Compound  Symmetry  Functional  Result
AgRuCl6  R-3  DFT-r2SCAN  me* in the ab plane 1.9 m0; effective mass of electrons along the crystallographic c axis 1.9 m0
SnInBiBr6  P-31c, No. 163  r2SCAN+rVV10  me* in the ab plane 0.55 m0; effective mass of electrons along the crystallographic c axis 0.58 m0
C10H8N2O  P-1, No. 2  r2SCAN+rVV10  electron effective mass at 13° from the c axis 7.8 m0; electron effective mass at 15° from [1−10] 14 m0
CsSrBr2Cl  P4/mbm  r2SCAN+rVV10  me* in the ab plane 0.38 m0; effective mass of electrons along the crystallographic c axis 0.41 m0
GdLi3Sb2  P-3m1, No. 164  DFT-r2SCAN  me* in the ab plane 0.31 m0; effective mass of electrons along the crystallographic c axis 0.49 m0
Au2CsPS4  I222, No. 23  r2SCAN+rVV10  effective electron mass in the a direction 0.62 m0; effective mass of electrons along the crystallographic c axis 0.65 m0; electron mass parallel to the b-axis 0.68 m0
sodium hexafluoroplumbate(IV)  P-31m, No. 162  DFT-r2SCAN  me* in the ab plane 0.93 m0; effective mass of electrons along the crystallographic c axis 0.88 m0
AmCr2F12  P-1, No. 2  r2SCAN+U+rVV10  effective electron mass at 9° to the a direction 48 m0
YBO2Te  Cmc2_1, No. 36  DFT-r2SCAN  effective electron mass in the a direction 0.63 m0; effective mass of electrons along the crystallographic c axis 1.3 m0; electron mass parallel to the b-axis 2.0 m0
PdCuK2F6  I4/mmm, No. 139  DFT-r2SCAN  me* in the ab plane 1.7 m0; effective mass of electrons along the crystallographic c axis 15 m0
C9H6BrClO  P2_1/c, No. 14  r2SCAN+rVV10  electron effective mass at 2° from [10−1] 1.5 m0; CB effective mass me* at 22° from the a* direction 2.4 m0; electron mass parallel to the b-axis 9.1 m0
TiCr2Na3Se6  C2/m, No. 12  DFT-r2SCAN  electron mass parallel to the b-axis 0.80 m0; effective electron mass at 14° to the a direction 1.8 m0; electron effective mass at 14° from the normal to the ab plane 3.1 m0
ilmenite cadmium metatitanate  R-3, No. 148  DFT-r2SCAN  me* in the ab plane 3.8 m0; effective mass of electrons along the crystallographic c axis 1.3 m0
AgYS2  Imma, No. 74  DFT-r2SCAN  effective mass of electrons along the crystallographic c axis 0.25 m0; electron mass parallel to the b-axis 0.33 m0; effective electron mass in the a direction 0.36 m0
CoCuCl3  C2/m, No. 12  r2SCAN+U+rVV10  electron mass parallel to the b-axis 7.8 m0; electron effective mass at 10° from [10−1] 9.9 m0; electron effective mass at 20° from the normal to the ab plane 30 m0
V2Bi4O11  P2_1/c, No. 14  DFT-r2SCAN  electron mass parallel to the b-axis 1.1 m0; electron effective mass at 14° from the normal to the ab plane 1.4 m0; effective electron mass at 14° to the a direction 1.6 m0